DFT results

Task: estimate the r2SCAN result for an ordered alloy with C on 1 of 8 Al sites in AlN (space group P63mc) (wurtzite structure, neutral Al7CN8 cell of symmetry Cm, in shear on (10-10) along [-12-10], other stresses relaxed) (remark: the cell distorts with no load, and only one orientation of that was followed).
Answer: length of the most stretched Al–N bond at 17.5% shear strain 2.079 Å, length of the most stretched Al–N bond at 19% shear strain 2.094 Å, length of the most stretched Al–N bond at 21% shear strain 2.121 Å and length of the most stretched Al–N bond at 24.5% shear strain 2.244 Å